Computed values

crystal, case, functional, remark, ν̃_harm [cm^-1]
amorphous SiO2 with 4.1 OH per nm², "loss peak (mostly the O-H stretch of hydrogen-bonded OH bonded to Si) in the infrared difference spectrum (after less before, reacting groups only, field normal to the surface, 20 cm-1 line width) of the step O-H* + (O)2MoCl3* → (O)3MoCl2* + HCl (earlier: MoCl5 binds at O-H and loses Cl as HCl, then the grafted group loses Cl as HCl to another O-H), 1.5 nm² cell", r²SCAN+rVV10, "such values missed their lab check in r2SCAN+rVV10; one small patch, and a learned potential made the glass; noisy force constants; the product may have lower forms", 3620